Relaxed structures from a DFT study of the reaction O-AlMe(OiPr)* + H2O → O-Al(OH)(OiPr)* + CH4 (co-reactant's ligand exchange; following O-H* + AlMe2(OiPr) → O-AlMe(OiPr)* + CH4; the grafted Al is bonded to one O and one OH of the surface) on hydroxylated hexagonal La2O3(0001), with 10.0 OH per nm²

They can include metastable forms and reference structures, such as a clean host or a free molecule. Learned potentials proposed many of the starting structures, and made any amorphous part.

A slab (AlC4H21La36O61), relaxed in r2SCAN+rVV10 with the first 45 atoms held:
123
Lattice="11.7859 0 0 -5.893 10.2069 0 0 0 27.5" pbc="T T F"
O 1.963 1.134 6
O 5.891 1.134 6
O 9.82 1.134 6
O -0.001 4.536 6
O 3.927 4.536 6
O 7.856 4.536 6
O -1.966 7.938 6
O 1.963 7.938 6
O 5.891 7.938 6
La -0.001 2.267 6.603
La 3.928 2.267 6.603
La 7.856 2.267 6.603
La -1.965 5.67 6.603
La 1.963 5.67 6.603
La 5.892 5.67 6.603
La -3.93 9.072 6.603
La -0.001 9.072 6.603
La 3.928 9.072 6.603
O 3.926 0 8.106
O 7.855 0 8.106
O 11.784 0 8.106
O 1.962 3.402 8.106
O 5.891 3.402 8.106
O 9.82 3.402 8.106
O -0.002 6.805 8.106
O 3.926 6.805 8.106
O 7.855 6.805 8.106
La 1.96 1.131 9.585
La 5.888 1.131 9.585
La 9.817 1.131 9.585
La -0.005 4.533 9.585
La 3.924 4.533 9.585
La 7.853 4.533 9.585
La -1.969 7.936 9.585
La 1.96 7.936 9.585
La 5.888 7.936 9.585
O -0.004 2.265 10.241
O 3.924 2.265 10.241
O 7.853 2.265 10.241
O -1.968 5.668 10.241
O 1.96 5.668 10.241
O 5.889 5.668 10.241
O -3.933 9.07 10.241
O -0.004 9.07 10.241
O 3.924 9.07 10.241
O 5.892 1.039 12.01
O 9.886 1.17 12.037
O 5.889 7.951 11.962
O 1.889 1.167 12.051
O 4.001 4.561 12.093
O 7.788 4.58 12.098
O -1.947 7.892 12.135
O 1.917 7.89 12.145
O -0.003 4.56 12.24
La 3.924 2.208 12.677
La 7.867 2.223 12.682
La 2.058 5.621 12.729
La -0.016 9.067 12.661
La 3.972 9.103 12.739
La -0.008 2.251 12.798
La -2.053 5.625 12.756
La 5.889 5.802 12.751
La -3.989 9.094 12.767
O 5.895 2.745 14.228
O 2.569 3.195 14.331
O 9.267 3.234 14.293
O 4.048 7.205 14.283
O 5.832 9.904 14.266
O 3.64 0.19 14.444
O 8.131 0.194 14.413
O -4.082 7.281 14.358
H 5.902 3.639 14.666
O -0.006 8.688 15.012
O 1.704 5.8 15.087
O -1.722 5.86 15.136
O 5.905 5.162 15.209
O 0.031 2.385 15.333
La 5.931 0.781 15.75
La 9.812 1.336 15.763
La 2.047 1.381 15.79
La 3.723 4.633 15.828
La 5.831 7.865 15.792
La 2.077 7.956 15.805
La 8.091 4.632 15.856
La -2.067 8.018 15.933
La -0.013 4.651 16.174
O 4.273 2.328 16.742
O 7.566 2.318 16.738
O 4.013 9.346 16.857
O -4.187 9.433 16.891
O 3.918 6.546 17.219
O -1.89 3.691 17.339
O 7.883 6.659 17.277
O 0.067 6.881 17.256
O 1.896 3.598 17.36
O -1.145 9.69 17.573
H 7.781 2.126 17.661
H 4.227 2.34 17.703
H -4.122 9.003 17.75
O 1.513 9.667 17.67
H 9.635 3.111 18.062
H 3.882 6.878 18.12
H 0.03 7.243 18.145
H 0.627 9.558 18.068
H -1.783 10.135 18.136
H 7.919 6.532 18.229
H 2.049 3.609 18.308
Al 3.171 9.672 18.366
H 0.103 2.246 18.554
H 0.236 0.49 18.759
O 9.442 1.161 18.775
C 0.005 1.427 19.273
H 2.783 7.505 19.743
C 10.375 1.393 19.833
H -1.629 3.55 19.946
C 3.354 8.431 19.89
H 0.742 1.577 20.068
H 4.386 8.136 20.115
H 10.31 0.561 20.55
C 10.023 2.669 20.58
H 2.957 8.873 20.811
H 8.985 2.634 20.915
H -1.122 2.787 21.457

A slab (AlC4H23La36O62), relaxed in r2SCAN+rVV10 with the first 45 atoms held:
126
Lattice="11.7859 0 0 -5.893 10.2069 0 0 0 27.5" pbc="T T F"
O 1.963 1.134 6
O 5.891 1.134 6
O 9.82 1.134 6
O -0.001 4.536 6
O 3.927 4.536 6
O 7.856 4.536 6
O -1.966 7.938 6
O 1.963 7.938 6
O 5.891 7.938 6
La -0.001 2.267 6.603
La 3.928 2.267 6.603
La 7.856 2.267 6.603
La -1.965 5.67 6.603
La 1.963 5.67 6.603
La 5.892 5.67 6.603
La -3.93 9.072 6.603
La -0.001 9.072 6.603
La 3.928 9.072 6.603
O 3.926 0 8.106
O 7.855 0 8.106
O 11.784 0 8.106
O 1.962 3.402 8.106
O 5.891 3.402 8.106
O 9.82 3.402 8.106
O -0.002 6.805 8.106
O 3.926 6.805 8.106
O 7.855 6.805 8.106
La 1.96 1.131 9.585
La 5.888 1.131 9.585
La 9.817 1.131 9.585
La -0.005 4.533 9.585
La 3.924 4.533 9.585
La 7.853 4.533 9.585
La -1.969 7.936 9.585
La 1.96 7.936 9.585
La 5.888 7.936 9.585
O -0.004 2.265 10.241
O 3.924 2.265 10.241
O 7.853 2.265 10.241
O -1.968 5.668 10.241
O 1.96 5.668 10.241
O 5.889 5.668 10.241
O -3.933 9.07 10.241
O -0.004 9.07 10.241
O 3.924 9.07 10.241
O 5.891 1.054 12.022
O 9.885 1.167 12.028
O 5.895 7.932 11.977
O 1.888 1.149 12.054
O 4.003 4.567 12.095
O 7.789 4.59 12.109
O -1.953 7.903 12.126
O 1.905 7.898 12.134
O 0.006 4.545 12.222
La 3.914 2.213 12.685
La 7.872 2.229 12.682
La -2.03 5.628 12.737
La 2.056 5.63 12.72
La -0.023 9.079 12.661
La 3.959 9.101 12.727
La -0.006 2.239 12.802
La 5.885 5.784 12.762
La -3.987 9.084 12.78
O 5.897 2.837 14.208
O 5.797 9.884 14.245
O 2.557 3.193 14.344
O 9.304 3.233 14.286
O 4.014 7.183 14.269
O 3.66 0.245 14.431
O 8.114 0.225 14.388
O -4.05 7.285 14.436
H 5.912 3.689 14.716
O -0.009 8.708 15.009
O 1.687 5.801 15.057
O -1.65 5.855 15.068
O 0.053 2.33 15.339
O 5.923 5.232 15.32
La 5.932 0.812 15.723
La 9.804 1.338 15.767
La 2.086 1.375 15.826
La 3.712 4.658 15.82
La 8.14 4.66 15.816
La 2.041 7.948 15.801
La 5.771 7.922 15.765
La -2.028 7.99 15.971
La 0.008 4.61 16.129
O 4.301 2.373 16.732
O 7.57 2.356 16.701
O -4.117 9.324 16.832
O 3.971 9.331 16.833
O 0.089 6.856 17.248
O -1.854 3.656 17.313
O 3.732 6.487 17.301
O 1.891 3.569 17.353
O -1.127 9.747 17.549
H 7.762 2.176 17.631
O -3.22 6.378 17.572
O 1.494 9.705 17.637
H 4.296 2.378 17.694
H -4.259 9.068 17.75
H 9.651 3.087 18.039
H 0.6 9.603 18.027
H 3.561 6.91 18.148
H -2.604 5.94 18.171
H 7.2 6.831 18.183
H 0.073 7.186 18.15
H -1.764 10.107 18.169
H 2.066 3.642 18.294
O 6.306 7.29 18.302
Al 3.14 9.677 18.349
H 5.62 6.615 18.384
H 0.212 1.99 18.454
O 9.463 1.159 18.744
H 0.176 0.233 18.755
C 0.047 1.218 19.213
C 10.427 1.349 19.784
H -1.327 3.521 19.82
H 2.658 7.542 19.779
C 3.259 8.454 19.892
H 0.805 1.336 19.994
H 4.28 8.142 20.131
H 10.289 0.559 20.536
C 10.213 2.684 20.479
H 9.174 2.782 20.797
H 2.862 8.941 20.791
H -0.936 2.756 21.364

A slab (AlC4H23La36O62), relaxed in r2SCAN+rVV10 with the first 45 atoms held:
126
Lattice="11.7859 0 0 -5.893 10.2069 0 0 0 27.5" pbc="T T F"
O 1.963 1.134 6
O 5.891 1.134 6
O 9.82 1.134 6
O -0.001 4.536 6
O 3.927 4.536 6
O 7.856 4.536 6
O -1.966 7.938 6
O 1.963 7.938 6
O 5.891 7.938 6
La -0.001 2.267 6.603
La 3.928 2.267 6.603
La 7.856 2.267 6.603
La -1.965 5.67 6.603
La 1.963 5.67 6.603
La 5.892 5.67 6.603
La -3.93 9.072 6.603
La -0.001 9.072 6.603
La 3.928 9.072 6.603
O 3.926 0 8.106
O 7.855 0 8.106
O 11.784 0 8.106
O 1.962 3.402 8.106
O 5.891 3.402 8.106
O 9.82 3.402 8.106
O -0.002 6.805 8.106
O 3.926 6.805 8.106
O 7.855 6.805 8.106
La 1.96 1.131 9.585
La 5.888 1.131 9.585
La 9.817 1.131 9.585
La -0.005 4.533 9.585
La 3.924 4.533 9.585
La 7.853 4.533 9.585
La -1.969 7.936 9.585
La 1.96 7.936 9.585
La 5.888 7.936 9.585
O -0.004 2.265 10.241
O 3.924 2.265 10.241
O 7.853 2.265 10.241
O -1.968 5.668 10.241
O 1.96 5.668 10.241
O 5.889 5.668 10.241
O -3.933 9.07 10.241
O -0.004 9.07 10.241
O 3.924 9.07 10.241
O 5.9 1.043 12.007
O 9.885 1.16 12.034
O 5.893 7.953 11.968
O 1.887 1.184 12.054
O 4.005 4.57 12.085
O 7.806 4.58 12.1
O -1.956 7.897 12.133
O 1.904 7.87 12.153
O -0.02 4.556 12.264
La -0.02 9.069 12.644
La 3.932 2.216 12.678
La 7.877 2.226 12.686
La 2.048 5.603 12.732
La 5.898 5.795 12.737
La 3.96 9.09 12.737
La -0.015 2.24 12.815
La -2.062 5.634 12.795
La -3.99 9.117 12.758
O 5.923 2.752 14.204
O 2.61 3.244 14.331
O 9.265 3.173 14.343
O 4.028 7.158 14.321
O 5.731 9.927 14.252
O 8.127 0.12 14.401
O -4.051 7.374 14.36
O 3.661 0.266 14.454
H 5.925 3.651 14.632
O -0.048 8.67 14.988
O 1.685 5.809 15.108
O 5.947 5.172 15.153
O -1.778 5.817 15.189
O 0.085 2.382 15.368
La 5.917 0.779 15.713
La 9.863 1.276 15.737
La 2.018 7.993 15.749
La 3.742 4.708 15.781
La 5.86 7.877 15.779
La 2.135 1.474 15.867
La -2.105 8.009 15.946
La 8.051 4.559 15.988
La -0.031 4.649 16.213
O 7.629 2.196 16.718
O 4.335 2.381 16.761
O 3.95 9.234 16.855
O -4.238 9.493 16.856
O 7.903 6.722 17.245
O 1.934 3.69 17.348
O 0.077 6.9 17.255
O -1.875 3.653 17.406
O 4.409 6.395 17.435
H 4.81 2.75 17.518
O -1.185 9.716 17.54
H 7.796 2.019 17.653
H -4.114 9.123 17.736
O 1.47 9.638 17.67
H 5.482 5.302 18.007
H 0.569 9.54 18.041
H 4.178 0.096 18.086
H 9.668 3.016 18.087
O 6.066 4.489 18.138
H 0.035 7.25 18.149
H 2.288 3.594 18.236
H 7.753 6.531 18.174
H 4.101 6.945 18.162
Al 3.124 9.613 18.359
H 0.085 2.315 18.635
H 0.277 0.552 18.702
O 9.464 1.084 18.768
H 6.171 4.377 19.087
C 0.013 1.439 19.286
H 2.748 7.413 19.693
C 10.385 1.307 19.837
C 3.281 8.355 19.875
H -1.749 3.438 20.038
H 0.742 1.552 20.094
H 4.309 8.091 20.152
H 10.361 0.439 20.512
C 9.968 2.529 20.641
H 2.825 8.778 20.777
H 8.939 2.416 20.989
H -1.172 2.653 21.513

A slab (AlC4H23La36O62), relaxed in r2SCAN+rVV10 with the first 45 atoms held:
126
Lattice="11.7859 0 0 -5.893 10.2069 0 0 0 27.5" pbc="T T F"
O 1.963 1.134 6
O 5.891 1.134 6
O 9.82 1.134 6
O -0.001 4.536 6
O 3.927 4.536 6
O 7.856 4.536 6
O -1.966 7.938 6
O 1.963 7.938 6
O 5.891 7.938 6
La -0.001 2.267 6.603
La 3.928 2.267 6.603
La 7.856 2.267 6.603
La -1.965 5.67 6.603
La 1.963 5.67 6.603
La 5.892 5.67 6.603
La -3.93 9.072 6.603
La -0.001 9.072 6.603
La 3.928 9.072 6.603
O 3.926 0 8.106
O 7.855 0 8.106
O 11.784 0 8.106
O 1.962 3.402 8.106
O 5.891 3.402 8.106
O 9.82 3.402 8.106
O -0.002 6.805 8.106
O 3.926 6.805 8.106
O 7.855 6.805 8.106
La 1.96 1.131 9.585
La 5.888 1.131 9.585
La 9.817 1.131 9.585
La -0.005 4.533 9.585
La 3.924 4.533 9.585
La 7.853 4.533 9.585
La -1.969 7.936 9.585
La 1.96 7.936 9.585
La 5.888 7.936 9.585
O -0.004 2.265 10.241
O 3.924 2.265 10.241
O 7.853 2.265 10.241
O -1.968 5.668 10.241
O 1.96 5.668 10.241
O 5.889 5.668 10.241
O -3.933 9.07 10.241
O -0.004 9.07 10.241
O 3.924 9.07 10.241
O 5.891 1.032 12.005
O 1.89 1.169 12.038
O 9.885 1.179 12.036
O 5.885 7.958 11.962
O 4 4.564 12.1
O 7.789 4.586 12.094
O -0.003 4.559 12.217
O -1.942 7.882 12.156
O 1.922 7.883 12.153
La 3.925 2.204 12.667
La 7.858 2.224 12.681
La 2.049 5.61 12.743
La 5.889 5.805 12.746
La -3.994 9.106 12.744
La -0.009 9.062 12.665
La 3.971 9.114 12.736
La -0.004 2.256 12.803
La -2.043 5.606 12.768
O 5.874 2.728 14.233
O 5.848 9.975 14.248
O 2.544 3.181 14.286
O 9.245 3.246 14.279
O 4.06 7.218 14.283
O 3.617 0.135 14.433
O 8.134 0.194 14.401
O -4.071 7.293 14.355
H 5.919 3.625 14.661
O 0.005 8.672 15.022
O 1.713 5.778 15.123
O 5.922 5.161 15.191
O -1.682 5.856 15.177
O 0.002 2.465 15.368
La 9.809 1.353 15.748
La 5.935 0.76 15.768
La 2.003 1.386 15.763
La 3.74 4.588 15.804
La 5.823 7.856 15.806
La 2.11 7.95 15.799
La -2.139 8.051 15.812
La 8.104 4.642 15.863
La 0.015 4.679 16.313
O 4.269 2.247 16.716
O 7.572 2.324 16.707
O 4.057 9.351 16.828
O -4.195 9.444 16.869
O 3.937 6.535 17.181
O 2.029 3.52 17.315
O 7.865 6.69 17.255
O -1.94 3.736 17.377
O 0.253 6.975 17.415
H 7.763 2.143 17.637
H 3.962 2.388 17.618
O -1.1 9.537 17.573
O 1.575 9.736 17.647
H -4.107 9.011 17.723
H -0.121 7.773 17.817
H 9.633 3.088 18.059
H 3.863 6.768 18.111
H 0.722 9.594 18.095
H 1.817 3.801 18.216
H 7.926 6.559 18.205
H -1.695 9.984 18.181
Al 3.235 9.679 18.348
H 0.098 2.402 18.584
H 0.459 5.976 18.637
H 0.34 0.651 18.724
O 9.514 1.167 18.751
O 0.57 5.089 19.113
C 0.052 1.555 19.271
H -0.222 4.959 19.641
H 2.776 7.528 19.709
C 10.429 1.408 19.822
C 3.389 8.425 19.859
H -1.823 3.516 19.981
H 0.781 1.727 20.067
H 4.412 8.086 20.061
H 10.414 0.546 20.505
C 9.984 2.626 20.617
H 3.028 8.87 20.793
H 8.979 2.474 21.013
H -1.125 2.814 21.453

A slab (AlC3H19La36O62), relaxed in r2SCAN+rVV10 with the first 45 atoms held:
121
Lattice="11.7859 0 0 -5.893 10.2069 0 0 0 27.5" pbc="T T F"
O 1.963 1.134 6
O 5.891 1.134 6
O 9.82 1.134 6
O -0.001 4.536 6
O 3.927 4.536 6
O 7.856 4.536 6
O -1.966 7.938 6
O 1.963 7.938 6
O 5.891 7.938 6
La -0.001 2.267 6.603
La 3.928 2.267 6.603
La 7.856 2.267 6.603
La -1.965 5.67 6.603
La 1.963 5.67 6.603
La 5.892 5.67 6.603
La -3.93 9.072 6.603
La -0.001 9.072 6.603
La 3.928 9.072 6.603
O 3.926 0 8.106
O 7.855 0 8.106
O 11.784 0 8.106
O 1.962 3.402 8.106
O 5.891 3.402 8.106
O 9.82 3.402 8.106
O -0.002 6.805 8.106
O 3.926 6.805 8.106
O 7.855 6.805 8.106
La 1.96 1.131 9.585
La 5.888 1.131 9.585
La 9.817 1.131 9.585
La -0.005 4.533 9.585
La 3.924 4.533 9.585
La 7.853 4.533 9.585
La -1.969 7.936 9.585
La 1.96 7.936 9.585
La 5.888 7.936 9.585
O -0.004 2.265 10.241
O 3.924 2.265 10.241
O 7.853 2.265 10.241
O -1.968 5.668 10.241
O 1.96 5.668 10.241
O 5.889 5.668 10.241
O -3.933 9.07 10.241
O -0.004 9.07 10.241
O 3.924 9.07 10.241
O 5.891 1.04 12.007
O 9.883 1.167 12.036
O 5.891 7.95 11.963
O 1.894 1.17 12.056
O 4.005 4.562 12.084
O 7.789 4.583 12.098
O -1.951 7.894 12.139
O 1.912 7.884 12.146
O -0.003 4.562 12.239
La 3.929 2.213 12.681
La 7.863 2.224 12.675
La 2.065 5.616 12.735
La -0.016 9.067 12.663
La 3.968 9.096 12.736
La -0.008 2.252 12.784
La -2.053 5.625 12.759
La 5.886 5.801 12.755
La -3.992 9.096 12.769
O 5.913 2.745 14.231
O 2.607 3.215 14.349
O 9.268 3.232 14.287
O 4.045 7.186 14.278
O 5.8 9.908 14.263
O 8.115 0.183 14.395
O -4.09 7.301 14.367
O 3.651 0.211 14.45
H 5.895 3.636 14.672
O -0.021 8.679 15.016
O -1.745 5.846 15.148
O 1.691 5.798 15.094
O 5.906 5.161 15.222
O 0.053 2.397 15.304
La 5.93 0.775 15.745
La 9.834 1.324 15.709
La 2.066 1.401 15.798
La 2.067 7.948 15.802
La 5.827 7.859 15.803
La 8.085 4.603 15.87
La 3.723 4.661 15.864
La -2.077 8.006 15.949
La -0.021 4.644 16.177
O 7.584 2.277 16.744
O 4.292 2.342 16.757
O 4.014 9.376 16.826
O -4.185 9.435 16.884
O 3.889 6.577 17.234
O -1.875 3.63 17.337
O 7.874 6.636 17.275
O 0.029 6.873 17.256
O 1.877 3.576 17.37
O -1.133 9.692 17.584
H 7.807 2.093 17.666
H 4.271 2.344 17.719
O 1.517 9.614 17.701
H -4.136 9.058 17.768
H 9.644 3.062 18.068
H 3.837 6.985 18.113
H 0.024 7.238 18.145
H 0.617 9.536 18.078
H -1.76 10.148 18.149
H 7.874 6.529 18.231
H 2.041 3.596 18.316
Al 3.183 9.665 18.331
H 0.066 2.157 18.619
H 0.171 0.401 18.851
O 9.388 1.113 18.869
C -0.042 1.35 19.35
O 3.575 8.419 19.476
C 10.33 1.346 19.917
H -1.642 3.506 19.974
H 0.701 1.5 20.139
H 3.134 8.3 20.315
H 10.256 0.525 20.645
C 9.998 2.645 20.632
H 8.96 2.637 20.97
H -1.143 2.778 21.504

A slab (AlC3H19La36O62), relaxed in r2SCAN+rVV10 with the first 45 atoms held:
121
Lattice="11.7859 0 0 -5.893 10.2069 0 0 0 27.5" pbc="T T F"
O 1.963 1.134 6
O 5.891 1.134 6
O 9.82 1.134 6
O -0.001 4.536 6
O 3.927 4.536 6
O 7.856 4.536 6
O -1.966 7.938 6
O 1.963 7.938 6
O 5.891 7.938 6
La -0.001 2.267 6.603
La 3.928 2.267 6.603
La 7.856 2.267 6.603
La -1.965 5.67 6.603
La 1.963 5.67 6.603
La 5.892 5.67 6.603
La -3.93 9.072 6.603
La -0.001 9.072 6.603
La 3.928 9.072 6.603
O 3.926 0 8.106
O 7.855 0 8.106
O 11.784 0 8.106
O 1.962 3.402 8.106
O 5.891 3.402 8.106
O 9.82 3.402 8.106
O -0.002 6.805 8.106
O 3.926 6.805 8.106
O 7.855 6.805 8.106
La 1.96 1.131 9.585
La 5.888 1.131 9.585
La 9.817 1.131 9.585
La -0.005 4.533 9.585
La 3.924 4.533 9.585
La 7.853 4.533 9.585
La -1.969 7.936 9.585
La 1.96 7.936 9.585
La 5.888 7.936 9.585
O -0.004 2.265 10.241
O 3.924 2.265 10.241
O 7.853 2.265 10.241
O -1.968 5.668 10.241
O 1.96 5.668 10.241
O 5.889 5.668 10.241
O -3.933 9.07 10.241
O -0.004 9.07 10.241
O 3.924 9.07 10.241
O 5.892 1.04 12.008
O 9.884 1.171 12.038
O 5.888 7.95 11.961
O 1.895 1.167 12.054
O 4 4.563 12.086
O 7.785 4.582 12.097
O -1.946 7.891 12.135
O -0.002 4.561 12.24
O 1.916 7.888 12.151
La 3.928 2.214 12.678
La 7.862 2.225 12.677
La 2.061 5.617 12.736
La -0.017 9.067 12.663
La 3.974 9.102 12.738
La -0.006 2.249 12.787
La -2.055 5.625 12.757
La 5.886 5.803 12.753
La -3.991 9.091 12.768
O 5.903 2.746 14.23
O 2.586 3.207 14.339
O 9.256 3.242 14.292
O 4.047 7.213 14.283
O 5.848 9.908 14.254
O 3.655 0.194 14.442
O 8.121 0.199 14.408
O -4.092 7.264 14.353
H 5.886 3.638 14.67
O -0.005 8.68 15.015
O 1.703 5.793 15.1
O -1.727 5.854 15.14
O 5.886 5.158 15.218
O 0.026 2.395 15.312
La 5.929 0.777 15.743
La 9.804 1.351 15.743
La 2.043 1.38 15.768
La 8.077 4.629 15.848
La 2.081 7.948 15.799
La 5.832 7.858 15.8
La 3.715 4.639 15.873
La -2.06 8.008 15.949
La -0.019 4.645 16.179
O 4.266 2.315 16.749
O 7.559 2.311 16.743
O 4.035 9.374 16.825
O -4.166 9.432 16.879
O 3.897 6.568 17.225
O -1.891 3.665 17.338
O 7.879 6.643 17.27
O 0.039 6.875 17.257
O 1.862 3.551 17.374
O -1.114 9.681 17.589
H 7.784 2.103 17.66
H 4.223 2.313 17.709
O 1.534 9.638 17.692
H -4.143 9.067 17.769
H 9.595 3.159 18.098
H 3.835 6.973 18.105
H 0.031 7.246 18.143
H 0.636 9.549 18.072
H -1.757 10.135 18.139
H 7.895 6.531 18.225
H 0.193 1.582 18.342
H 2.004 3.548 18.324
Al 3.199 9.66 18.328
O 9.391 1.119 18.831
H 0.044 0.052 19.239
C -0.025 1.141 19.319
O 3.548 8.387 19.46
C 10.366 1.547 19.773
H -1.454 2.647 19.81
H 0.737 1.487 20.024
H 3.045 8.244 20.26
C 10.05 1.031 21.169
H 4.271 10.153 21.206
H 9.025 1.287 21.442
H 10.724 1.475 21.906

A slab (AlC3H19La36O62), relaxed in r2SCAN+rVV10 with the first 45 atoms held:
121
Lattice="11.7859 0 0 -5.893 10.2069 0 0 0 27.5" pbc="T T F"
O 1.963 1.134 6
O 5.891 1.134 6
O 9.82 1.134 6
O -0.001 4.536 6
O 3.927 4.536 6
O 7.856 4.536 6
O -1.966 7.938 6
O 1.963 7.938 6
O 5.891 7.938 6
La -0.001 2.267 6.603
La 3.928 2.267 6.603
La 7.856 2.267 6.603
La -1.965 5.67 6.603
La 1.963 5.67 6.603
La 5.892 5.67 6.603
La -3.93 9.072 6.603
La -0.001 9.072 6.603
La 3.928 9.072 6.603
O 3.926 0 8.106
O 7.855 0 8.106
O 11.784 0 8.106
O 1.962 3.402 8.106
O 5.891 3.402 8.106
O 9.82 3.402 8.106
O -0.002 6.805 8.106
O 3.926 6.805 8.106
O 7.855 6.805 8.106
La 1.96 1.131 9.585
La 5.888 1.131 9.585
La 9.817 1.131 9.585
La -0.005 4.533 9.585
La 3.924 4.533 9.585
La 7.853 4.533 9.585
La -1.969 7.936 9.585
La 1.96 7.936 9.585
La 5.888 7.936 9.585
O -0.004 2.265 10.241
O 3.924 2.265 10.241
O 7.853 2.265 10.241
O -1.968 5.668 10.241
O 1.96 5.668 10.241
O 5.889 5.668 10.241
O -3.933 9.07 10.241
O -0.004 9.07 10.241
O 3.924 9.07 10.241
O 5.891 1.039 12.008
O 9.884 1.169 12.037
O 5.89 7.951 11.962
O 1.894 1.17 12.055
O 4.004 4.562 12.085
O 7.788 4.582 12.097
O -1.95 7.893 12.138
O 1.913 7.885 12.149
O -0.004 4.562 12.24
La 3.929 2.213 12.681
La 7.862 2.224 12.676
La 2.063 5.616 12.735
La -0.017 9.067 12.663
La 3.97 9.097 12.737
La -0.008 2.252 12.784
La -2.055 5.625 12.76
La 5.887 5.802 12.754
La -3.992 9.096 12.769
O 5.909 2.742 14.232
O 2.601 3.211 14.345
O 9.263 3.234 14.29
O 4.047 7.193 14.279
O 5.812 9.909 14.262
O 3.649 0.204 14.449
O 8.116 0.187 14.399
O -4.09 7.294 14.362
H 5.894 3.636 14.67
O -0.017 8.679 15.016
O -1.742 5.847 15.148
O 1.694 5.797 15.093
O 5.903 5.156 15.217
O 0.047 2.398 15.304
La 5.93 0.775 15.746
La 9.828 1.33 15.717
La 2.058 1.395 15.791
La 2.071 7.947 15.799
La 5.829 7.859 15.8
La 8.084 4.606 15.869
La 3.722 4.654 15.862
La -2.075 8.007 15.948
La -0.021 4.645 16.178
O 7.579 2.283 16.748
O 4.284 2.334 16.755
O 4.019 9.373 16.823
O -4.182 9.435 16.888
O 3.892 6.572 17.23
O -1.876 3.633 17.34
O 7.869 6.638 17.27
O 0.031 6.873 17.256
O 1.877 3.575 17.367
O -1.129 9.688 17.584
H 7.798 2.105 17.672
H 4.253 2.336 17.716
O 1.524 9.616 17.7
H -4.137 9.054 17.77
H 9.649 3.07 18.078
H 3.838 6.976 18.111
H 0.025 7.245 18.142
H 0.626 9.535 18.08
H -1.762 10.142 18.146
H 7.856 6.539 18.227
H 2.043 3.591 18.313
Al 3.191 9.658 18.33
H 0.063 2.182 18.625
H 0.194 0.424 18.83
O 9.401 1.103 18.874
C -0.029 1.363 19.345
O 3.582 8.409 19.473
C 10.346 1.328 19.919
H -1.676 3.482 20.016
H 0.715 1.51 20.133
H 3.144 8.294 20.314
H 10.289 0.493 20.632
C 9.999 2.608 20.663
H 8.969 2.567 21.021
H -1.127 2.742 21.524

A slab (AlC3H19La36O62), relaxed in r2SCAN+rVV10 with the first 45 atoms held:
121
Lattice="11.7859 0 0 -5.893 10.2069 0 0 0 27.5" pbc="T T F"
O 1.963 1.134 6
O 5.892 1.134 6
O 9.82 1.134 6
O -0.001 4.536 6
O 3.927 4.536 6
O 7.856 4.536 6
O -1.966 7.938 6
O 1.963 7.938 6
O 5.892 7.938 6
La -0.001 2.267 6.603
La 3.928 2.267 6.603
La 7.856 2.267 6.603
La -1.965 5.67 6.603
La 1.963 5.67 6.603
La 5.892 5.67 6.603
La -3.93 9.072 6.603
La -0.001 9.072 6.603
La 3.928 9.072 6.603
O 3.926 0 8.106
O 7.855 0 8.106
O 11.784 0 8.106
O 1.962 3.402 8.106
O 5.891 3.402 8.106
O 9.82 3.402 8.106
O -0.002 6.805 8.106
O 3.926 6.805 8.106
O 7.855 6.805 8.106
La 1.96 1.131 9.585
La 5.888 1.131 9.585
La 9.817 1.131 9.585
La -0.005 4.533 9.585
La 3.924 4.533 9.585
La 7.853 4.533 9.585
La -1.969 7.936 9.585
La 1.96 7.936 9.585
La 5.888 7.936 9.585
O -0.004 2.265 10.241
O 3.924 2.265 10.241
O 7.853 2.265 10.241
O -1.968 5.668 10.241
O 1.96 5.668 10.241
O 5.889 5.668 10.241
O -3.933 9.07 10.241
O -0.004 9.07 10.241
O 3.924 9.07 10.241
O 5.891 1.039 12.007
O 9.883 1.169 12.037
O 5.89 7.95 11.962
O 1.894 1.17 12.055
O 4.006 4.562 12.084
O 7.789 4.582 12.096
O -1.95 7.893 12.139
O 1.913 7.884 12.148
O -0.005 4.564 12.24
La 3.93 2.213 12.68
La 7.861 2.223 12.676
La 2.065 5.616 12.735
La -0.016 9.066 12.663
La 3.969 9.097 12.736
La -0.008 2.252 12.782
La -2.056 5.625 12.762
La 5.887 5.802 12.755
La -3.991 9.096 12.768
O 5.91 2.739 14.233
O 2.605 3.213 14.345
O 9.257 3.234 14.293
O 4.045 7.19 14.278
O 5.809 9.91 14.261
O 3.65 0.204 14.448
O 8.116 0.183 14.394
O -4.092 7.297 14.361
H 5.895 3.634 14.67
O -0.019 8.676 15.016
O 1.692 5.794 15.094
O 5.906 5.154 15.219
O -1.748 5.844 15.153
O 0.048 2.4 15.299
La 5.929 0.772 15.746
La 9.831 1.325 15.71
La 2.06 1.397 15.788
La 2.069 7.945 15.798
La 5.829 7.859 15.8
La 8.083 4.6 15.879
La 3.723 4.654 15.864
La -2.077 8.006 15.951
La -0.022 4.643 16.18
O 7.583 2.271 16.749
O 4.286 2.334 16.754
O 4.019 9.374 16.824
O -4.186 9.438 16.885
O 3.891 6.573 17.23
O -1.873 3.622 17.341
O 7.865 6.641 17.27
O 0.028 6.87 17.258
O 1.876 3.572 17.368
O -1.132 9.69 17.585
H 7.802 2.08 17.671
H 4.255 2.33 17.716
O 1.523 9.61 17.701
H -4.147 9.072 17.774
H 9.647 3.058 18.076
H 3.839 6.976 18.111
H 0.029 7.237 18.146
H 0.625 9.531 18.082
H -1.765 10.143 18.147
H 7.851 6.572 18.229
H 2.04 3.584 18.314
Al 3.19 9.655 18.331
H 0.059 2.169 18.643
H 0.185 0.413 18.86
O 9.395 1.099 18.879
C -0.039 1.355 19.368
O 3.582 8.407 19.474
C 10.332 1.327 19.931
H -1.687 3.481 20.014
H 0.7 1.506 20.16
H 3.143 8.289 20.314
H 10.267 0.495 20.648
C 9.982 2.611 20.665
H 8.949 2.575 21.014
H -1.153 2.748 21.531
